Computed values

Ba2CrWO6 (I4/mmm) by r2SCAN+U -> crystal density 7.77 g/cm³, signed distance to the hull of all other phases (positive above) 34 meV atom⁻¹
YHf3Ir2 (Fd-3m) by r2SCAN -> crystal density 13.34 g/cm³, signed distance to the hull of all other phases (positive above) 193 meV atom⁻¹, cohesive energy per atom 6.88 eV per atom, total DOS at the Fermi energy 0.97 per eV per atom
Sr2Nb5O9 (P4/mmm) by r2SCAN -> crystal density 6.27 g/cm³, signed distance to the hull of all other phases (positive above) 17 meV atom⁻¹, cohesive energy per atom 6.60 eV per atom, total DOS at the Fermi energy 0.15 per eV per atom
Ca47TiSn16O16 (I4/mmm) by r2SCAN -> crystal density 3.82 g/cm³, signed distance to the hull of all other phases (positive above) 15 meV atom⁻¹, cohesive energy per atom 4.29 eV per atom, total DOS at the Fermi energy 0.00 per eV per atom
Ca48AlGe7O64 (Fm-3m) by r2SCAN -> crystal density 3.48 g/cm³, signed distance to the hull of all other phases (positive above) 78 meV atom⁻¹, cohesive energy per atom 5.57 eV per atom, total DOS at the Fermi energy 0.20 per eV per atom
Er4PdTe3 (Cmmm) by r2SCAN+rVV10 -> crystal density 8.86 g/cm³, signed distance to the hull of all other phases (positive above) 47 meV atom⁻¹, total DOS at the Fermi energy 0.48 per eV per atom
AgAuSe4 (P2_1/m) by r2SCAN -> crystal density 7.07 g/cm³, signed distance to the hull of all other phases (positive above) -15 meV atom⁻¹, cohesive energy per atom 2.84 eV per atom
ordered Hg0.8Cd0.2S (I-4m2) by r2SCAN+rVV10 -> crystal density 7.00 g/cm³, signed distance to the hull of all other phases (positive above) 36 meV atom⁻¹, cohesive energy per atom 2.28 eV per atom